Computed values

Formula  Symmetry  Case  Theory  Remark  Result
Ni3ZnSi2  P6/mmm  neutral Si vacancy, 36-atom cell  DFT-PBEsol  -  mean density of states in a window of roughly ±0.4 eV centred on E<sub>F</sub> 0.448 states/eV per atom
Pd<sub>3</sub>Te<sub>2</sub>  R32  -  DFT-r2SCAN  -  mean density of states in a window of roughly ±0.4 eV centred on E<sub>F</sub> 0.368 states/eV per atom
scheelite-type F<sub>4</sub>LiSc(001)  -  12.5-Å-thick slab  DFT-HSE06  -  average nearest-neighbour interatomic distance 1.915 Å; film thickness measured between the outermost atomic centers 11.95 Å; shortest interatomic distance 1.872 Å
Nb<sub>4</sub>RhTa<sub>3</sub>  -  (110)-cut slab, t ≈ 9 Å, outermost Nb atoms replaced with Zr  DFT-PBEsol  -  average nearest-neighbour interatomic distance 2.724 Å; separation of the outermost nuclei along the surface normal 7.262 Å; first-neighbor distance from a substitutional site to the film's host atoms 2.783 Å
PtS<sub>3</sub>Se<sub>5</sub>Sn<sub>3</sub>  P3m1  substitutional Bi impurity at the Pt site (Bi<sub>Pt</sub>), 1 out of 4  rVV10  doubtful: the moment doesn't fit the electron count, so bands are partly filled on this k-mesh  net spin magnetic moment per cell 0.555 Bohr magnetons; largest local spin magnetic moment μ<sub>spin</sub> 0.062 Bohr magnetons
CoIr(10-11)  R-3m  9.1-Å-thick slab  DFT-PBEsol  -  average nearest-neighbour interatomic distance 2.464 Å; film thickness measured between the outermost atomic centers 8.330 Å; shortest interatomic distance 2.393 Å
La5SnTe4  I4/m  -  DFT-PBEsol  -  elastic tensor component C<sub>33</sub> 157.1 GPa; elastic tensor component C<sub>44</sub> 13.92 GPa; VRH Poisson's ratio 0.293; longitudinal wave speed c<sub>L</sub> in a polycrystal 3.817 km/s; transverse wave speed c<sub>T</sub> in a polycrystalline solid 2.066 km/s; θ<sub>D</sub> from the mean sound velocity 214.0 K
Nb8In  I4/mmm  (100) surface, 4.9 Å film  DFT-PBEsol  -  γ<sub>surf</sub> 2.80 J/m²
AgGe<sub>2</sub>La<sub>2</sub>Pd  P-6m2  -  DFT-r2SCAN  -  lattice parameter a 4.420 Å; c 8.434 Å
NbPd<sub>2</sub>(010)  Immm  11.7-Å-thick slab  DFT-r2SCAN  -  γ<sub>surf</sub> 2.49 J/m²
Au<sub>2</sub>Ge<sub>2</sub>ScY(11-20)  P3m1  6.5-Å-thick slab  DFT-HSE06  -  theoretical energy gap 0.00 eV
Ba<sub>2</sub>CaO<sub>4</sub>Sr  P2/m  neutral Ca vacancy defect (Vac<sub>Ca</sub>), 32-atom simulation cell  DFT-HSE06  -  theoretical widest band gap in the vicinity of the Fermi level 2.953 eV; theoretical electronic gap between occupied and empty levels 0.000 eV; net spin magnetic moment per cell 2 Bohr magnetons; largest local spin magnetic moment μ<sub>spin</sub> 0.460 Bohr magnetons